{"formula": "Mg2PdAl", "sg": "P4/mmm, No. 123", "case": "uniaxial strain ε = -1.2% along [100]", "xc": "r2SCAN meta-GGA", "volume [Å³/atom]": 16.8}